GGA-PBE gives tetragonal Nb₂LaKO₆ in #123 ((100)-plane biaxial strain: +1%) a D(E) averaged from about 0.2 eV below to about 0.2 eV above EF of 0.303 states/eV per atom, an energy difference ΔE with respect to the unstrained lattice of 2.860 meV atom⁻¹ and a mean in-plane stress σ∥ (positive = tensile) of 3.590 GPa. GGA-PBEsol gives trigonal Mo₂WHfN₄ in #156 a D(E) averaged from about 0.2 eV below to about 0.2 eV above EF of 0.357 states/eV per atom. BLYP predicts that rutile niobium(IV) oxide has a D(E) averaged from about 0.2 eV below to about 0.2 eV above EF of 0.567 states/eV per atom. LDA gives cubic GaTi₃N₄ in #221 (lattice parameters set to ScTi₃N₄ values) a D(E) averaged from about 0.2 eV below to about 0.2 eV above EF of 0.466 states/eV per atom. rSCAN gives trigonal Zn₃SSeTe in #156 a D(E) averaged from about 0.2 eV below to about 0.2 eV above EF of 0.188 states/eV per atom. GGA-PBE gives trigonal NiCo₂Si₆ in #164 a D(E) averaged from about 0.2 eV below to about 0.2 eV above EF of 0.230 states/eV per atom. GGA-PBEsol predicts that Ti2CN in R-3m (at 2.5 GPa) has a D(E) averaged from about 0.2 eV below to about 0.2 eV above EF of 0.319 states/eV per atom and a mean Fermi velocity ⟨vF⟩ of 6.189 10⁵ m/s. TPSS gives HfVN2 in R-3m a D(E) averaged from about 0.2 eV below to about 0.2 eV above EF of 0.477 states/eV per atom and a mean Fermi velocity ⟨vF⟩ of 4.305 10⁵ m/s. GGA-PBE gives trigonal Cu₃Co₇ in #156 a D(E) averaged from about 0.2 eV below to about 0.2 eV above EF of 0.791 states/eV per atom, a near-EF spin polarization of -59.14 % and a maximum local spin moment of 1.661 μ_B. In experiments on unstrained HfN (cubic, Fm-3m), the shear modulus is 202 GPa. In experiments on unstrained HfN (rock salt, Fm-3m), the Young's modulus is 498 GPa (orientation average from single-crystal elastic constants). GGA-PBEsol gives cubic HfN (hafnium(III) nitride) in #225 (lattice parameters set to TiN values) a D(E) averaged from about 0.2 eV below to about 0.2 eV above EF of 0.239 states/eV per atom, a mean Fermi velocity ⟨vF⟩ of 13.04 10⁵ m/s, a GH of 273.3 GPa, a VRH-averaged elastic modulus E of 717.1 GPa, a C11 of 1468 GPa and a C12 of 220.8 GPa. GGA-PBE gives hexagonal SnGaNi₆ in #187 (remark: doubtful) a D(E) averaged from about 0.2 eV below to about 0.2 eV above EF of 0.836 states/eV per atom. LAK predicts that TaNbCN in Pm (-1.5% uniaxial strain along [100]) has a D(E) averaged from about 0.2 eV below to about 0.2 eV above EF of 0.527 states/eV per atom.